Calculated properties

monoclinic thallium palladium mercury chloride (Tl$_{2}$PdHgCl$_{6}$) in C2/m, monoclinic | LDA (remark: doubtful) | electron band mass 0.74 m0